First-principles data

SrCu4Zn9 [I4/mcm] by DFT-r2SCAN -> interband part of Im ε(ω) at a photon energy of 0.5 eV 152, interband part of Im ε(ω) at a photon energy of 0.75 eV 87, interband part of Im ε(ω) at a photon energy of 1 eV 42, interband part of Im ε(ω) at a photon energy of 1.25 eV 25, interband part of Im ε(ω) at a photon energy of 1.5 eV 20, interband part of Im ε(ω) at a photon energy of 2 eV 16